{"compound": "O vacancy in the vicinity of the a-InGaZnO4/a-Al2O3 interface", "system": "layer: amorphous InGaZnO4, distance from interface 2: 5.1 Å, bonded atoms: 2 In + 2 Zn", "method": "HISS", "remark": "one site in one model; one charge is only metastable; the glass itself may hold the carrier; includes a wider rearrangement of the stack; not converged with the cell's size; a lower structure may be missing; the same calculation in HSE06 missed its lab check", "E(+2/+1) − EV, with EV of amorphous InGaZnO4 [eV]": 4.04}
{"compound": "an O vacancy with added NH near the interface of amorphous SiO2 on amorphous InGaZnO4 (model 2)", "system": "1.3 Å into the amorphous InGaZnO4 from interface 2", "method": "DFT-HSE06", "remark": "one site in one model; the passivant doesn't stay bonded at the defect; includes a wider rearrangement of the stack; an unsure charge correction; this method missed its lab check", "E(+4/+3) − EV, with EV of amorphous InGaZnO4 [eV]": 1.35}